As2Te3 (space group R-3c) (on the lattice of Sb2Te3) was studied in DFT-HSE06, where its calculated minimum direct band gap equals 0.844 eV. Experimentally, unstrained As2Te3 (C2/m) has a band gap of 1.0 eV (298 K).